Simulation summary

Within r2SCAN+rVV10, a freestanding HfO2 membrane with (-101) faces and 8 cation layers, derived from the monoclinic P21/c polymorph (1×2 cell, bare) (remark: not checked against measurements) is found to have a mean Bader charge of the cations in cation layer 1, counted inward from the surface and averaged over the two faces of 2.58 e, a mean Bader charge of the cations in cation layer 2, counted inward from the surface and averaged over the two faces of 2.65 e, a mean Bader charge of the cations in cation layer 3, counted inward from the surface and averaged over the two faces of 2.65 e and a mean Bader charge of the cations in cation layer 4, counted inward from the surface and averaged over the two faces of 2.65 e. a free-standing (100) film of 8 cation layers cut from monoclinic (P21/c) ZrO2 (bare) was studied in r2SCAN+rVV10 (remark: not checked against measurements), where its mean Bader charge of the cations in cation layer 1, counted inward from the surface and averaged over the two faces equals 2.58 e, its mean Bader charge of the cations in cation layer 2, counted inward from the surface and averaged over the two faces equals 2.66 e, its mean Bader charge of the cations in cation layer 3, counted inward from the surface and averaged over the two faces equals 2.67 e and its mean Bader charge of the cations in cation layer 4, counted inward from the surface and averaged over the two faces equals 2.67 e. Within r2SCAN+rVV10, a free-standing Hf0.5Zr0.5O2 slab (parent phase: polar orthorhombic Pca21, orientation: (001), cation layers: 8) (polar axis c, Hf and Zr in alternate planes, in-plane lattice relaxed, with areas as cut, bare, faces named by its polarization as cut) (remark: not checked against measurements; the film left that phase as it relaxed, and what it became depends on the search) is found to have a mean cation Bader charge QB in cation layer 1 from the positively polarised surface of 2.61 e, a mean cation Bader charge QB in cation layer 2 from the positively polarised surface of 2.64 e, a mean cation Bader charge QB in cation layer 3 from the positively polarised surface of 2.65 e, a mean cation Bader charge QB in cation layer 4 from the positively polarised surface of 2.65 e, a mean cation Bader charge QB in cation layer 5 from the positively polarised surface of 2.65 e and a mean cation Bader charge QB in cation layer 6 from the positively polarised surface of 2.65 e.